Simulation summary

Q: What does HSE06 hybrid DFT give for a vacant O site with H introduced at the defect near the boundary between Al2O3 and (001)-oriented Ge (0.4 Å into the amorphous Al2O3 from interface 1, the upper (001) face of germanium against Al2O3) (remark: one site in one model; includes a wider rearrangement of the stack; its rebonding leaves an atom further out short of a bond; not checked against measurements)?
A: The binding energy of H referenced to interstitial H (5.8 Å into the amorphous Al2O3), Fermi energy at the CBM of Ge, positive = bound is 0.09 eV.